Calculated properties

gaseous CoCp(CO)(NMe3), name: carbonyl(cyclopentadienyl)(trimethylamine)cobalt by ωB97X-D3(BJ) (remark: a ground state's spin is unsure) => shortest Co-C distance (center to ligand) 1.816 Å, longest Co-C distance (center to ligand) 2.277 Å, Co-N distance 2.230 Å, C-Co-Cp angle 127 degrees, C-Co-N angle 101 degrees, Cp-Co-N angle 130 degrees
gaseous CoCp(C2Me2)(CO), name: (2-butyne)(carbonyl)(cyclopentadienyl)cobalt by ωB97X-D3(BJ) => shortest Co-C distance (center to ligand) 1.747 Å, longest Co-C distance (center to ligand) 2.105 Å, C-Co-C2Me2 angle 93 degrees, C-Co-Cp angle 134 degrees, C2Me2-Co-Cp angle 133 degrees